Computed values

Formula, System, Method, Remark, Result
"(0001)-oriented AlN with NH2 (θ = 0.75) and NH3 (θ = 0.25) on separate top Al atoms, after Br-for-NH2 substitution at an areal density of 1.0 × 10¹⁴ cm⁻²", 1.00 nm² cell, r2SCAN+rVV10, from a provisional projection; the polar slab has an unscreened field, "mean ICOHP of the intact Al–N back bonds before modification, for surface Al bonded to 1 Br of the added atoms -5.57 eV; final-state average ICOHP of the unbroken back bonds to N of surface Al atoms having 1 added Br neighbours -5.77 eV"
"a rearranged form of amorphous Si3N4 with F and NH, after replacing 1.7 N per nm² by 3 F each", 1.16 nm² cell, r2SCAN+rVV10, "a rebuilt layer, which a real surface needn't reach; from a provisional projection; one patch of a glass that a learned potential made", average ICOHP of the intact Si–N back bonds before surface modification (lifted surface Si bonded to 2 added F) -8.49 eV; average ICOHP(Si–N) after modification over the back bonds that remain intact for a lifted surface Si bound to 2 added F -7.75 eV